| formula | space group | case | theory | remark | result |
|---|---|---|---|---|---|
| WGeSi | I4mm, tetragonal | - | PBE | - | elastic stiffness coefficient c13 92.48 GPa; elastic stiffness coefficient c33 414.4 GPa; elastic stiffness coefficient c44 163.0 GPa |
| 4H-germanium (0001) surface | - | 13.3-Å-thick slab passivated with hydrogen | LDA | doubtful: the gap is so narrow that the bands may be crossed or inverted | theoretical energy band gap 0.05 eV |
| FePtSb | P-62m, hexagonal | - | MACE-MPA-0 (machine-learned potential) | - | ΔEf 0.10 eV atom⁻¹ |
| B1 indium nitride (001) surface | - | 9.4 Å thick film | RPBE | - | surface energy per unit area 0.70 J m⁻² |
| Be3ZnS2Se2 (11-20) surface | R3m, rhombohedral | 5.4 Å thick film | HSE06 | - | theoretical smallest direct gap 2.862 eV |
| ordered HfSe1.5S0.5 | - | isolated sheet | PBE | - | ionization potential 5.70 eV |
| In2Te3 (indium(III) telluride) | R-3m, rhombohedral | isolated sheet, 3L | LDA | - | vacuum work function 5.48 eV |
| ilmenite-type magnesium metastannate (11-20) surface | - | 10.7 Å thick film | revPBE+D3(BJ) | - | CBM depth below vacuum 5.13 eV |
| TiPBr | P3m1, trigonal | isolated sheet, 2L | HSE06 | - | theoretical smallest direct gap 1.606 eV |
| ordered Hf0.5Ti0.5SnS4 | C2/m, monoclinic | - | r2SCAN | - | energy of mixing ΔE_mix (reference states: TiSnS4 and HfSnS4, both in space group Imma) 2.655 meV atom⁻¹ |
| ordered Mg2Si0.75Ge0.25 | Pm-3m, cubic | - | PET-MAD-S 1.6 (machine-learned potential) | - | cell volume per atom 21.2 A^3/atom |
| Cu3Sn | P63/mmc | (0001) surface, 8.5 Å film | r2SCAN | doubtful | vacuum work function 4.57 eV |
| TaWS4 | - | isolated sheet | PBEsol | - | vacuum work function 5.87 eV |
| ordered Cs0.75K0.25Cl | Im-3m, cubic | - | HSE06@PBE | - | theoretical energy band gap 6.31 eV |
| Au (gold) | - | (111)-oriented film, t ≈ 9 Å, outermost Au atoms replaced with In | PBEsol | doubtful | density of states within about 0.2 eV of the Fermi energy 0.383 states/eV per atom |
| ZrSiC2 | P3m1 | Nb substituting for Zr (site 1 of 3), 16.7% Nb | WC | doubtful: the moment doesn't fit the electron count, so bands are partly filled on this k-mesh | total spin moment per cell 0.594 μB; max. atomic spin moment ms 0.291 μB |
| In4GaAlAs6 | P1, triclinic | neutral indium vacancy defect (site 3 of 4), 24-atom supercell | LDA | - | average outward displacement of the defect's nearest neighbors -0.301 Å; largest atomic shift in the host crystal 0.500 Å |
| WN2 (tungsten dinitride) | P-6m2, hexagonal | (11-20)-oriented surface, 5.8 Å thick film | r2SCAN | - | average nearest-neighbor distance 1.583 Å; geometric slab thickness excluding atomic radii 4.311 Å; shortest interatomic contact 1.340 Å |
| MoPt2-type WPt2 | - | niobium substitutional on tungsten, 1-in-9 replacement | PBE | doubtful: it includes the strain energy of another functional's geometry | substitutional energy -1.11 eV |
| ordered PbSe0.125S0.875 | - | isolated sheet | r2SCAN | - | theoretical energy band gap 2.04 eV |
| orthorhombic germanium selenide | - | isolated sheet, 1 monolayer | LDA | doubtful | cleaving energy 0.41 J m⁻² |
| CdCl2 (cadmium chloride) | P-4m2, tetragonal | isolated sheet, 5L | r2SCAN+D3(BJ) | - | average nearest-neighbor distance 2.481 Å |
| As2Se3 | - | sheet | PBEsol | - | CBM depth below vacuum 3.78 eV |
| Co (cobalt) | - | (110)-oriented film, t ≈ 8 Å, outermost Co atoms replaced with Ir | PBE+rVV10L | - | vacuum work function 5.23 eV |